- EuGe3Pd [I4mm, #107], (100) slab, 6.6 Å thick: HISS work function 4.1 eV